First-principles data

Formula; Case; Theory; Remark; Intrinsic coercive field from the maximum slope of the switching path, forward [MV/cm]; E_c (intrinsic, max. path slope, backward) [MV/cm]
Pca2₁ HfO2 with Gd on 12.5% and Nb on 12.5% of the cation sites; stress-free, one quasi-random Hf24Gd4Nb4O64 cell, uniform polarization reversal with oxygen crossing the cation planes, through Pbcm; PBEsol; "the same calculation in r2SCAN+rVV10 missed its lab check; real films switch at far lower fields"; 16.3; 16.9
In-substituted wurtzite GaN (41.7% cation-site substitution); stress-free, one quasi-random Ga28In20N48 cell, uniform polarization reversal through the layered hexagonal structure; r2SCAN; "the same calculation in r2SCAN+rVV10 missed its lab check; real films switch at far lower fields"; 35.0; 35.1
Zn and Zr co-doped wurtzite AlN (25% and 25% of cation sites, respectively); stress-free, one quasi-random Al24Zn12Zr12N48 cell, uniform polarization reversal through the layered hexagonal structure; r2SCAN+rVV10; "this method missed its lab check; real films switch at far lower fields"; 15.2; 15.8
Sc-substituted wurtzite GaN (25% cation-site substitution); (0001) film at -1% biaxial strain, one quasi-random Ga36Sc12N48 cell, uniform polarization reversal through the layered hexagonal structure; r2SCAN; "the same calculation in r2SCAN+rVV10 missed its lab check; real films switch at far lower fields"; 34.3; 34.5
Hf0.5Zr0.5O2 (polar orthorhombic Pca2₁) doped with Sc on 6.25% of the cation sublattice and charge-balanced by vacancies on 1.56% of O sites; (001) film at -1% biaxial strain, one quasi-random Hf15Zr15Sc2O63 cell, uniform polarization reversal with the polar and spacer layers swapping roles; LDA; "the same calculation in r2SCAN+rVV10 missed its lab check; real films switch at far lower fields"; 10.6; 10.0
polar orthorhombic (Pca21) HfO2 with Sr on 3.12% of the cation sites and compensating vacancies on 1.56% of the O sites; (111) film at 0% biaxial strain, one quasi-random Hf31SrO63 cell, uniform polarization reversal through the tetragonal structure; r2SCAN+rVV10; "this method missed its lab check; the tetragonal structure is distorted; real films switch at far lower fields"; 19.1; 12.0
wurtzite AlN with Zn on 25% of the cation sites and Ta on 12.5% of the cation sites; stress-free, one quasi-random Al30Zn12Ta6N48 cell, uniform polarization reversal through the layered hexagonal structure; LDA; "the same calculation in r2SCAN+rVV10 missed its lab check; real films switch at far lower fields"; 16.4; 16.4
polar orthorhombic ZrO2 (space group 29) with a cation-site Ge fraction of 6.25%; (111) film at 0% biaxial strain, one quasi-random Zr30Ge2O64 cell, uniform polarization reversal through the tetragonal structure; LDA; "the same calculation in r2SCAN+rVV10 missed its lab check; real films switch at far lower fields"; 11.7; 10.2
ZrO2:Sn (polar orthorhombic, Pca2_1) with Sn on 3.12% of cation sites and 3.12% of O sites vacant, the vacancies uncompensated; stress-free, one quasi-random Zr31SnO62 cell, uniform polarization reversal with the polar and spacer layers swapping roles; r2SCAN; "the same calculation in r2SCAN+rVV10 missed its lab check; real films switch at far lower fields"; 7.8; 8.0
polar orthorhombic (Pca21) HfO2 with Cd on 6.25% of the cation sites and compensating vacancies on 3.12% of the O sites; stress-free, one quasi-random Hf30Cd2O62 cell, uniform polarization reversal through the tetragonal structure; PBEsol; "the same calculation in r2SCAN+rVV10 missed its lab check; the tetragonal structure is distorted; real films switch at far lower fields"; 16.3; 11.7
polar orthorhombic Hf0.5Zr0.5O2 (space group 29) with a cation-site Ti fraction of 6.25%; (001) film at -2% biaxial strain, one quasi-random Hf15Zr15Ti2O64 cell, uniform polarization reversal through the tetragonal structure; LDA; "the same calculation in r2SCAN+rVV10 missed its lab check; real films switch at far lower fields"; 14.0; 15.2
polar orthorhombic (Pca21) ZrO2 with Gd on 6.25% of the cation sites and compensating vacancies on 1.56% of the O sites; (001) film at -1% biaxial strain, one quasi-random Zr30Gd2O63 cell, uniform polarization reversal through the tetragonal structure; PBEsol; "the same calculation in r2SCAN+rVV10 missed its lab check; real films switch at far lower fields"; 6.8; 5.0